crystal  space group  method  result
ordered Ba0.5Ca0.5Cu5  Pmmm  r²SCAN  mean Bader basin volume (Ba) 23.3 Å³; mean Bader basin volume (Ca) 13.2 Å³; mean Bader basin volume (Cu) 15.1 Å³
BaLaAuS3  Pnma  r2SCAN+rVV10  mean Bader basin volume (Ba) 26.3 Å³; mean Bader basin volume (La) 20.3 Å³; mean Bader basin volume (Au) 22.7 Å³; mean Bader basin volume (S) 28.1 Å³
ordered Sn0.125Ge0.875Te  R3m  r2SCAN+rVV10  mean Bader basin volume (Sn) 24.7 Å³; mean Bader basin volume (Ge) 21.3 Å³; mean Bader basin volume (Te) 34.1 Å³
Y-Nb-Ni compound YNbNi  Pmmn  r²SCAN  mean Bader basin volume (Y) 16.9 Å³; mean Bader basin volume (Nb) 18.4 Å³; mean Bader basin volume (Ni) 23.0 Å³
thallium copper scandium selenide (TlCuScSe3)  P21/m  r2SCAN+rVV10  mean Bader basin volume (Tl) 28.7 Å³; mean Bader basin volume (Cu) 13.0 Å³; mean Bader basin volume (Sc) 10.6 Å³; mean Bader basin volume (Se) 30.5 Å³
Mg-Hf-In compound MgHf6In  P4/mmm  r²SCAN  mean Bader basin volume (Mg) 6.1 Å³; mean Bader basin volume (Hf) 23.3 Å³; mean Bader basin volume (In) 26.2 Å³
half-Heusler HoNiSb  -  r²SCAN  mean Bader basin volume (Ho) 16.2 Å³; mean Bader basin volume (Ni) 16.4 Å³; mean Bader basin volume (Sb) 29.5 Å³
CdSnSbP  I212121  r2SCAN+rVV10  mean Bader basin volume (Cd) 23.8 Å³; mean Bader basin volume (Sn) 26.4 Å³; mean Bader basin volume (Sb) 37.9 Å³; mean Bader basin volume (P) 29.8 Å³
AgIn2SbTe2  Cmc21  r2SCAN+rVV10  mean Bader basin volume (Ag) 26.5 Å³; mean Bader basin volume (In) 26.6 Å³; mean Bader basin volume (Sb) 38.2 Å³; mean Bader basin volume (Te) 43.6 Å³
sodium silver manganese bromide (Na2AgMnBr5)  Cmc21  r2SCAN+U+rVV10  mean Bader basin volume (Na) 10.4 Å³; mean Bader basin volume (Ag) 21.5 Å³; mean Bader basin volume (Mn) 12.9 Å³; mean Bader basin volume (Br) 36.2 Å³
Hf-Ru-Zn compound HfRu2Zn  P4/mmm  r²SCAN  mean Bader basin volume (Hf) 12.0 Å³; mean Bader basin volume (Ru) 18.1 Å³; mean Bader basin volume (Zn) 12.0 Å³
Ba-Cu-Sn compound BaCu9Sn4  I4/mcm  r²SCAN  mean Bader basin volume (Ba) 25.0 Å³; mean Bader basin volume (Cu) 14.1 Å³; mean Bader basin volume (Sn) 20.9 Å³
C15H17FN2O5  P21  r2SCAN+rVV10  mean Bader basin volume (C) 8.8 Å³; mean Bader basin volume (H) 6.3 Å³; mean Bader basin volume (O) 14.2 Å³; mean Bader basin volume (N) 8.2 Å³; mean Bader basin volume (F) 16.9 Å³
rubidium strontium zinc chloride (RbSrZnCl5)  C2/c  r2SCAN+rVV10  mean Bader basin volume (Rb) 29.4 Å³; mean Bader basin volume (Sr) 18.8 Å³; mean Bader basin volume (Zn) 12.7 Å³; mean Bader basin volume (Cl) 36.6 Å³
K2MoBr5Cl  C2  r2SCAN+U+rVV10  mean Bader basin volume (K) 22.7 Å³; mean Bader basin volume (Mo) 13.3 Å³; mean Bader basin volume (Br) 36.0 Å³; mean Bader basin volume (Cl) 31.8 Å³
strontium lanthanum copper silicide (SrLaCuSi3)  Fmmm  r²SCAN  mean Bader basin volume (Sr) 18.7 Å³; mean Bader basin volume (La) 23.4 Å³; mean Bader basin volume (Cu) 19.3 Å³; mean Bader basin volume (Si) 23.3 Å³
Mg-Pd-Sn compound MgPd4Sn  C2/m  r²SCAN  mean Bader basin volume (Mg) 5.4 Å³; mean Bader basin volume (Pd) 18.4 Å³; mean Bader basin volume (Sn) 16.9 Å³
calcium lanthanum nickel germanide (CaLaNi4Ge2)  P-6m2  r²SCAN  mean Bader basin volume (Ca) 14.4 Å³; mean Bader basin volume (La) 22.8 Å³; mean Bader basin volume (Ni) 16.0 Å³; mean Bader basin volume (Ge) 20.3 Å³
ruthenium boride (Ru3B)  Cmcm  r²SCAN  mean Bader basin volume (Ru) 13.4 Å³; mean Bader basin volume (B) 6.4 Å³
FeCH3PO3·H2O  P21  r2SCAN+rVV10  mean Bader basin volume (Fe) 9.8 Å³; mean Bader basin volume (H) 5.1 Å³; mean Bader basin volume (C) 12.9 Å³; mean Bader basin volume (P) 3.4 Å³; mean Bader basin volume (O) 15.2 Å³
iron antimonide (Fe3Sb)  Fm-3m  r²SCAN  mean Bader basin volume (Fe) 11.9 Å³; mean Bader basin volume (Sb) 18.5 Å³
Mg-Ag-Al compound Mg5Ag4Al4  I4/m  r²SCAN  mean Bader basin volume (Mg) 7.6 Å³; mean Bader basin volume (Ag) 36.2 Å³; mean Bader basin volume (Al) 15.5 Å³
scandium cobalt silicide (Sc6Co2Si)  Immm  r²SCAN  mean Bader basin volume (Sc) 13.8 Å³; mean Bader basin volume (Co) 25.1 Å³; mean Bader basin volume (Si) 34.5 Å³
ruthenium rhodium zinc silicide (RuRhZnSi)  F-43m  r²SCAN  mean Bader basin volume (Ru) 15.5 Å³; mean Bader basin volume (Rh) 15.4 Å³; mean Bader basin volume (Zn) 9.4 Å³; mean Bader basin volume (Si) 10.5 Å³